First-principles data

Calculations on a Ti₂Co₇(001) slab in Fmmm (5.8 Å slab) with GGA-PBEsol (remark: doubtful) yield a near-Fermi-level density of states (DOS, window half-width ≈ 0.2 eV) of 1.323 states/eV per atom, a spin polarization near the Fermi level of -56.20 % and a largest local spin magnetic moment μ_spin of 1.580 μB.